{"formula": "HfGe", "sg": "No. 62", "case": "(211) facet", "xc": "r2SCAN", "surface energy σ [J m-2]": 1.47}
{"formula": "MgMnB₂O₅", "sg": "No. 2", "xc": "r2SCAN", "bulk modulus [GPa]": 124}
{"formula": "Ti₃₂Ge₄Si₂₈O", "sg": "No. 1", "case": "treated as non-magnetic", "xc": "r2SCAN", "computed bandgap [eV]": 0.00}
{"formula": "Pd₂Ga", "sg": "No. 62", "xc": "r2SCAN", "net magnetization [μB per atom]": 0.00}
{"formula": "Mg3Al4Mo(HPO4)4(PO4)4·8H2O", "sg": "P1", "xc": "r2SCAN", "mean atomic volume [Å³ per atom]": 10.0}
{"formula": "insoluble anhydrite (anhydrous calcium sulfate)", "case": "(001) facet", "xc": "r2SCAN", "surface energy σ [J m-2]": 0.43}
{"formula": "Sr₂Ca₂NF₅", "sg": "No. 71", "xc": "HSE06", "computed smallest valence-to-conduction band separation at the same k-point [eV]": 3.29, "ρ [g/cm3]": 3.64, "formation energy with respect to competing phases [meV atom⁻¹]": 61}
{"formula": "TiGeO₃", "sg": "No. 148", "case": "scheme: MBD-FI, parts: layers", "xc": "HSE06+TS (on r2SCAN+U+rVV10's structures)", "HSE06+TS exfoliation energy [meV/Å^2]": 26.4}
{"formula": "Hf3Co", "sg": "Cmcm", "xc": "PBEsol", "ρ [g/cm3]": 13.35, "formation energy with respect to competing phases [meV atom⁻¹]": 2, "electronic density of states at the Fermi level N(E_F) [per eV per atom]": 1.29}
{"formula": "zinc-blende InSb", "sg": "F-43m", "xc": "RPA on RPBE's orbitals, for r2SCAN+rVV10's lowest face", "γ_RPA [J m-2]": 0.55}
{"formula": "Ce₅AgSn₃", "sg": "No. 193", "xc": "r2SCAN+rVV10", "mean atomic volume [Å³ per atom]": 29.1}
{"formula": "Y₅Te₃", "sg": "No. 62", "xc": "r2SCAN", "ρ [g/cm3]": 6.18, "formation energy with respect to competing phases [meV atom⁻¹]": 73, "cohesive energy [eV per atom]": 4.53, "electronic density of states at the Fermi level N(E_F) [per eV per atom]": 0.68}
{"formula": "Mg₂SnGeN₄", "sg": "No. 31", "xc": "a calculation of effective masses (r2SCAN on HSE06's structure, without spin-orbit coupling)", "vertical energy spacing from the valence band edge to the next band below [eV]": 0.05}
{"formula": "MgScAlO₄", "sg": "No. 11", "xc": "derived from HSE06, and from the study of self-trapping (r2SCAN, with the carrier's self-interaction removed), with any spin-orbit correction", "computed band gap (including any spin-orbit correction) minus the self-trapped hole level depth [eV]": 3.86}
{"formula": "Sr2Ni9Ge", "sg": "Cmmm", "case": "(111) surface", "xc": "r2SCAN", "surface energy σ [J m-2]": 1.53}
{"formula": "MgIn₂Te₄ (magnesium indium telluride)", "sg": "No. 166", "xc": "r2SCAN+rVV10", "ρ [g/cm3]": 6.05, "cohesive energy [eV per atom]": 2.97, "electronic density of states at the Fermi level N(E_F) [per eV per atom]": 0.144, "expt.": "MgIn2Te4 (β-Cu2HgI4 type, I-42m): density 5.39 g/cm³"}
{"formula": "M'-lutetium orthotantalate", "xc": "r2SCAN", "enthalpy of formation [eV per atom]": -3.52}
{"formula": "Mg₂Cd₃Se₅", "sg": "No. 119", "xc": "HSE06", "computed smallest valence-to-conduction band separation at the same k-point [eV]": 2.25, "computed band-gap energy (incl. SOC) [eV]": 2.12}
{"formula": "ZrNi₄Sn", "sg": "No. 216", "case": "(100) facet", "xc": "r2SCAN", "work function φ [eV]": 3.82}
{"formula": "Sc₄Hf₃O₁₂", "sg": "No. 2", "case": "Co_Sc defect", "xc": "r2SCAN, against HSE06's band edges", "donor ionization energy [eV]": 4.65, "energy of the defect's acceptor level (E_VBM = 0) [eV]": 2.12, "deepest defect level measured from the nearest band edge [eV]": 2.12}
{"formula": "Cu₂HgSiS₄", "sg": "No. 31", "xc": "r2SCAN", "ion-clamped dielectric constant (r²SCAN)": 8.07}
{"formula": "kotoite-type manganese orthoborate", "xc": "r2SCAN+U", "remark": "the magnetic order is undecided", "net magnetization [μB per atom]": 0.00}
{"formula": "CaHfN₂", "sg": "No. 166", "case": "carriers: holes", "xc": "HSE06 with spin-orbit coupling where it matters, averaged at 300 K, over all directions", "HSE06 mean hole effective mass m_h* [m_0]": 0.49}
{"formula": "RhCu₄₇Sn₁₆", "sg": "No. 8", "xc": "r2SCAN", "ρ [g/cm3]": 9.20, "formation energy with respect to competing phases [meV atom⁻¹]": 37, "cohesive energy [eV per atom]": 3.74, "electronic density of states at the Fermi level N(E_F) [per eV per atom]": 0.27}
{"formula": "SiO2", "sg": "I-42d", "case": "interstitial N", "xc": "r2SCAN", "remark": "with one O atom pushed out of its site, with the framework broken", "binding energy E_b of one inserted N atom [eV]": -4.27}
{"formula": "Ca₇Mg₄AuO₁₂", "sg": "No. 8", "xc": "PBE0", "ρ [g/cm3]": 4.34, "formation energy with respect to competing phases [meV atom⁻¹]": 139}
{"formula": "DyRhGe", "sg": "No. 62", "xc": "r2SCAN", "bulk modulus [GPa]": 130}
{"formula": "Cs₂₄Cr₇MoO₂₈", "sg": "No. 1", "xc": "HSE06", "computed bandgap [eV]": 1.86}
{"formula": "NiCdBi", "sg": "No. 216", "case": "(111) facet", "xc": "the study of adsorption in HSE06 (starting from r2SCAN's structures)", "DFT-HSE06 adsorption energy of atomic hydrogen [eV]": -0.307, "energy of adsorption of CO from the Heyd–Scuseria–Ernzerhof (HSE06) functional [eV]": -1.38, "ΔE_ads(H) − ΔE_ads(CO) (HSE06) [eV]": 1.07}
{"formula": "Mg₆Se₅S", "sg": "No. 12", "xc": "r2SCAN+rVV10", "enthalpy of formation [eV per atom]": -1.50}
{"formula": "MgScCrS₄", "sg": "No. 74", "case": "neutral v_Cr defect, in the chromium-rich limit", "xc": "r2SCAN", "defect formation energy [eV]": 6.16}
{"formula": "Bi₂Ga₄O₉", "sg": "No. 55", "case": "(001) facet", "xc": "the study of adsorption in HSE06 (starting from r2SCAN's structures)", "energy of adsorption of OH from the Heyd–Scuseria–Ernzerhof (HSE06) functional [eV]": 2.22}